- hydroxylated α-cristobalite SiO2(101) (single silanols, 4.9 OH/nm²), band of the C-C stretch of CH2 bonded to two C (mixed with the bend of CH bonded to two C and Ir; the 4th highest in wavenumber of 4 such; one mode per cell) at the reacting site after the step O-H* + Ir(EtCp)(cod) → O-Ir(cod)* + EtCpH (cod = 1,5-cyclooctadiene), cell covering 1.6 square nanometres: GGA-PBEsol (remark: not checked against measurements; another conformer than in r2SCAN+rVV10; the product may have lower forms) infrared intensity (per cell, field normal to the surface) 1.1 km/mol